DFT results

Formula; Space group; System; Method; Remark; Change in work of separation per Zn solute atom vs. the undoped crystal, without surface relaxation [eV]; Theoretical cohesive strength for rigid-block separation [GPa]; Relative change in peak traction with respect to the pure crystal [%]
Mo; Im-3m; cleavage through a sheet of Zn on Mo sites in the (100) plane, 2.52 Zn per nm² or 1 per 4 primitive cells of the plane, neutral cell, cut between atomic planes 1.58 Å apart; DFT (r2SCAN); "not checked against measurements; r2SCAN probably overstates the clean faces' magnetism"; -2.22; 39.2; -8.5